Calculated properties

PBEsol run on InGaAlN3 (No. 4) finished: lattice constant a = 5.662 Å, lattice constant b = 5.274 Å, lattice constant c = 5.667 Å, density = 5.739 g/cm³, mean distance to the nearest neighbour = 1.944 Å, β of the conventional cell = 119.9 °
PBEsol run on Ruddlesden-Popper Sr2SnO4 (No. 139) finished: lattice constant a = 4.054 Å, lattice constant c = 12.55 Å, density = 5.762 g/cm³, mean distance to the nearest neighbour = 2.138 Å, shortest distance from Sn to its first shell of neighbours = 2.027 Å, longest distance from Sn to its first shell of neighbours = 2.059 Å; vs measured: a = 4.037, c = 12.53 Å (K2MgF4 type)
PBEsol run on CoRuNi2Ge4 (No. 6), +1.2% [010] uniaxial strain finished: lattice constant a = 5.525 Å, lattice constant b = 3.212 Å, lattice constant c = 6.057 Å, density = 8.773 g/cm³, mean distance to the nearest neighbour = 2.357 Å, shortest distance from Co to its first shell of neighbours = 2.362 Å
PBE run on HfZr2Ta3N6 (Pmm2), -1% biaxial strain in the (010) plane finished: lattice constant a = 3.140 Å, lattice constant b = 4.511 Å, lattice constant c = 9.466 Å, density = 12.23 g/cm³, mean distance to the nearest neighbour = 2.210 Å, shortest distance from Ta to its first shell of neighbours = 2.171 Å
PBE run on Cd4SeTe3 (R3m), at 2 GPa finished: lattice constant a = 4.542 Å, lattice constant c = 44.44 Å, density = 5.719 g/cm³, mean distance to the nearest neighbour = 2.755 Å, shortest distance from Te to its first shell of neighbours = 2.805 Å, longest distance from Te to its first shell of neighbours = 2.829 Å
PBE+U run on Eu5Al5Sn (No. 187) finished: lattice constant a = 5.753 Å, lattice constant c = 10.64 Å
PBEsol run on In5Sn (No. 12) finished: lattice constant a = 16.70 Å, lattice constant b = 3.423 Å, lattice constant c = 5.584 Å, density = 7.441 g/cm³, mean distance to the nearest neighbour = 3.263 Å, β of the conventional cell = 104.4 °
PBEsol run on rocksalt NaH finished: lattice constant a = 4.795 Å, density = 1.446 g/cm³, mean distance to the nearest neighbour = 2.397 Å, shortest distance from Na to its first shell of neighbours = 2.397 Å, longest distance from Na to its first shell of neighbours = 2.397 Å; vs measured: a = 4.88 Å (rock salt, X-ray diffraction), density 1.363 g/cm³ (rock-salt)
PBEsol run on Mg6As3Bi (No. 166), +1.5% isotropic strain within the (0001) plane finished: lattice constant a = 9.289 Å, lattice constant c = 10.05 Å, density = 3.843 g/cm³, mean distance to the nearest neighbour = 2.691 Å, shortest distance from Bi to its first shell of neighbours = 2.967 Å, longest distance from Bi to its first shell of neighbours = 2.967 Å
r²SCAN+D3(BJ) run on W4S3Te5 (No. 6), +1% [010] uniaxial strain finished: lattice constant a = 5.995 Å, lattice constant b = 3.391 Å, lattice constant c = 14.23 Å, density = 8.467 g/cm³, mean distance to the nearest neighbour = 2.578 Å, shortest distance from W to its first shell of neighbours = 2.393 Å
PBE+D3(BJ) run on WMo3S3Se5 (No. 156) finished: lattice constant a = 3.229 Å, lattice constant c = 25.01 Å, density = 7.080 g/cm³, mean distance to the nearest neighbour = 2.467 Å, shortest distance from S to its first shell of neighbours = 2.408 Å, longest distance from S to its first shell of neighbours = 2.416 Å
PBE run on Ag2In (No. 194), under an applied pressure of 2.5 GPa finished: lattice constant a = 4.787 Å, lattice constant c = 5.791 Å, density = 9.552 g/cm³, mean distance to the nearest neighbour = 2.808 Å, shortest distance from In to its first shell of neighbours = 2.764 Å, longest distance from In to its first shell of neighbours = 3.120 Å
PBE+D3(BJ) run on WSSe (No. 160) finished: lattice constant a = 3.218 Å, lattice constant c = 18.53 Å, density = 8.840 g/cm³, mean distance to the nearest neighbour = 2.451 Å
PBE+U run on CdMnHf2O6 (No. 26) finished: lattice constant a = 7.982 Å, lattice constant b = 5.482 Å, lattice constant c = 5.652 Å
PBE run on InGa3Al2P6 (Cm), +1.6% biaxial strain in the (100) plane finished: lattice constant a = 20.42 Å, lattice constant b = 4.007 Å, lattice constant c = 6.941 Å, density = 3.505 g/cm³, mean distance to the nearest neighbour = 2.402 Å, shortest distance from Al to its first shell of neighbours = 2.367 Å
PBE run on Co3NiFe4 (No. 229) finished: lattice constant a = 5.691 Å, density = 8.268 g/cm³, mean distance to the nearest neighbour = 2.464 Å, shortest distance from Co to its first shell of neighbours = 2.464 Å, longest distance from Co to its first shell of neighbours = 2.464 Å
PBEsol run on Cu2NiPbS4 (No. 82), -0.8% [001] uniaxial strain finished: lattice constant a = 5.439 Å, lattice constant c = 10.32 Å, density = 5.671 g/cm³, mean distance to the nearest neighbour = 2.252 Å, shortest distance from S to its first shell of neighbours = 2.171 Å, longest distance from S to its first shell of neighbours = 2.265 Å
r2SCAN run on Ti2CN (No. 59) finished: lattice constant a = 3.028 Å, lattice constant b = 4.278 Å, lattice constant c = 6.074 Å, density = 5.139 g/cm³, mean distance to the nearest neighbour = 2.127 Å, shortest distance from N to its first shell of neighbours = 2.139 Å
PBE run on Sn3SiGe4 (No. 8), +1% isotropic strain within the (001) plane finished: lattice constant a = 15.92 Å, lattice constant b = 4.337 Å, lattice constant c = 7.389 Å, density = 4.965 g/cm³, mean distance to the nearest neighbour = 2.554 Å, shortest distance from Sn to its first shell of neighbours = 2.618 Å
PBEsol run on TiVMnFe (No. 99) finished: lattice constant a = 2.872 Å, lattice constant c = 5.771 Å, density = 7.312 g/cm³, mean distance to the nearest neighbour = 2.470 Å
rev-vdW-DF2 run on Pb8SSe7 (No. 38), +1% [100] uniaxial strain finished: lattice constant a = 12.45 Å, lattice constant b = 8.674 Å, lattice constant c = 8.678 Å, density = 7.949 g/cm³, mean distance to the nearest neighbour = 3.040 Å, shortest distance from S to its first shell of neighbours = 2.966 Å
PBEsol run on GeP2Te4 (No. 119), under an applied pressure of 3 GPa finished: lattice constant a = 5.533 Å, lattice constant c = 11.07 Å, density = 6.322 g/cm³, mean distance to the nearest neighbour = 2.740 Å, mean distance from the P site to its 6 nearest neighbours = 2.756 Å
PBE+D3(BJ) run on In3GaSe3S (No. 156), +2.4% isotropic strain within the (0001) plane finished: lattice constant a = 4.023 Å, lattice constant c = 16.01 Å, density = 5.055 g/cm³, mean distance to the nearest neighbour = 2.608 Å, shortest distance from S to its first shell of neighbours = 2.566 Å, longest distance from S to its first shell of neighbours = 2.566 Å
PBEsol run on Mg3Cu5 (No. 21), -2% [001] uniaxial strain finished: lattice constant a = 5.247 Å, lattice constant b = 8.048 Å, lattice constant c = 5.218 Å, density = 5.888 g/cm³, mean distance to the nearest neighbour = 2.579 Å, shortest distance from Mg to its first shell of neighbours = 2.549 Å